Calculated properties

The W_Al defect in wurtzite AlN [No. 186] (charge +1, spin 1, about C3v symmetry, nucleus: Al with 4 N at 1.86 to 1.92 Å, 2.96 Å from the atom with the most spin, mean of 3 alike) was studied in PBEsol on HSE06 geometries (remark: the isotropic part lacks core polarization), where its isotropic ²⁷Al hyperfine coupling a equals 21.3 MHz and its axial ²⁷Al hyperfine coupling b (A∥ = a + 2b) equals 0.84 MHz. The (Hf_Al–Si_Al) defect complex in α-Al₂O₃ [No. 167] (charge -1, spin 1/2, about C3 symmetry, nucleus: Al with 6 O at 1.78 to 1.99 Å, 3.0 Å from the atom with the most spin, mean of 3 alike) was studied in DD-PBE0 on HSE06 geometries (remark: this charge is never the stable one; the isotropic part lacks core polarization), where its isotropic ²⁷Al hyperfine coupling a equals 8.05 MHz and its axial ²⁷Al hyperfine coupling b (A∥ = a + 2b) equals 0.68 MHz.